r2SCAN+rVV10 run on antipolar o-Hf₀.₅Zr₀.₅O₂ (Pbca) with 6.25% Mg cation substitution compensated by 3.12% vacancies on the O sublattice, film constrained in plane to the (001) net of the polar phase, biaxially strained by -2%, own lowest-energy orientation, alloy modeled by one Hf₁₅Zr₁₅Mg₂O₆₂ SQS (remark: not checked against measurements) finished: relative energy (polar Pca2_1 film = 0) = -44.9 meV per formula unit